formula	symmetry	case	functional	remark	surface energy [J/m²]
Ag2SnSe2Te	Cmc21	(010) surface, 7.5 Å film	r2SCAN	-	0.14
chalcopyrite InGaSb₂	-	(110)-oriented surface, 11.2-Å-thick slab	r2SCAN	-	0.51
tetragonal Fe₃Pt	I4/mmm	(100)-oriented surface, 9.1-Å-thick slab	HSE06	doubtful: it includes the strain energy of another functional's geometry	1.85
orthorhombic RbHS	Cmcm	(100)-oriented surface, 4.9-Å-thick slab	PBEsol	-	0.17
orthorhombic Ni₅Al₃	Pbam	(100)-oriented surface, 12.4-Å-thick slab	HSE06	doubtful: it includes the strain energy of another functional's geometry	2.27
tetragonal Au₅Cu₄Ge	P4/mmm	(101)-oriented surface, 12.2-Å-thick slab	vdW-DF	doubtful: it includes the strain energy of another functional's geometry	1.13
orthorhombic Au₆InSn₃	Cmc2₁	(110)-oriented surface, 13.9-Å-thick slab	optB88-vdW	doubtful: it includes the strain energy of another functional's geometry	0.69
tetragonal Cd₃Zn₂Te₅	I4̄m2	(100)-oriented surface, 8.9-Å-thick slab	rev-vdW-DF2	doubtful: it includes the strain energy of another functional's geometry	0.33
Ca7Pd2Au2	Imm2	(010) surface, 7.6 Å film	PBEsol	-	0.80
orthorhombic Ca₂MgNi₂	Immm	(100)-oriented surface, 12.4-Å-thick slab	OFR2	doubtful: it includes the strain energy of another functional's geometry	0.98
tetragonal MgS	P4₂/mnm	(101)-oriented surface, 10.5-Å-thick slab	PET-OMat-S (machine-learned potential)	-	0.57
tetragonal ScZrTe	P4/nmm	(101)-oriented surface, 10.9-Å-thick slab	mBEEF	doubtful: it includes the strain energy of another functional's geometry	1.44
triclinic Pd₇Cu₄In	P1̄	(001)-oriented surface, 13.2-Å-thick slab	WC	doubtful: it includes the strain energy of another functional's geometry	1.79
Zr4CoPt	P4/mcc	(101) surface, 6.2 Å film	PBEsol	-	1.95
orthorhombic Ca₂PdCuAl₄	Amm2	(010)-oriented surface, 10.4-Å-thick slab	r2SCAN	-	1.32
tetragonal LaCoPO	P4/nmm	(100)-oriented surface, 3.9-Å-thick slab	PBEsol	-	1.10
orthorhombic BaScAgS₂Se	Cmcm	(110)-oriented surface, 11.5-Å-thick slab	r2SCAN	-	0.46
tetragonal PtNi₂Ga	I4̄m2	(100)-oriented surface, 5.6-Å-thick slab	r2SCAN	-	2.01
monoclinic ZrNbNiP	P2₁/m	(010)-oriented surface, 8.9-Å-thick slab	HISS	doubtful: it includes the strain energy of another functional's geometry	2.58
monoclinic MgZn₃SeTe₃	Cm	(010)-oriented surface, 10.7-Å-thick slab	BEEF-vdW	doubtful: it includes the strain energy of another functional's geometry	0.26
tetragonal Zr₂PtGa₂	P4/mbm	(100)-oriented surface, 16.2-Å-thick slab	LDA	doubtful: it includes the strain energy of another functional's geometry	2.23
tetragonal Sc₂TiZn₃	P4/mmm	(110)-oriented surface, 6.9-Å-thick slab	HSEsol	doubtful: it includes the strain energy of another functional's geometry	1.69
rhombohedral CdZn₄SeTe₄	R3m	(112̄0)-oriented surface, 4.3-Å-thick slab	HSE06	-	0.18
tetragonal RuPt₄Pd	P4/mmm	(110)-oriented surface, 3.9-Å-thick slab	r2SCAN+D3(BJ)	-	2.63
trigonal BaSrPt₂Ga₂	P3̄m1	(112̄0)-oriented surface, 6.5-Å-thick slab	r2SCAN	-	0.87
Cs2ZnSi	Cmcm	(010) surface, 19.4 Å film	vdW-DF3-opt1	doubtful: it includes the strain energy of another functional's geometry	0.46
hexagonal GdPtP	P6̄m2	(112̄0)-oriented surface, 4.1-Å-thick slab	PBEsol+SOC	-	1.59
tetragonal RbLi₂F₃	I4/mmm	(100)-oriented surface, 3.9-Å-thick slab	PBEsol	-	0.39
orthorhombic BaPd₂Al₅	Immm	(010)-oriented surface, 7.3-Å-thick slab	PET-MAD-S 1.6 (machine-learned potential)	-	1.21
Hg5S2Se2Te	I-4m2	(100) surface, 6.5 Å film	r2SCAN	-	0.22
rhombohedral BaPd₂Au	R3̄m	(112̄0)-oriented surface, 11.6-Å-thick slab	MACE-MPA-0 (machine-learned potential)	-	0.75
cubic PtSbAs	P2₁3	(001)-oriented surface, 12.4-Å-thick slab	N12-SX	doubtful: it includes the strain energy of another functional's geometry	1.08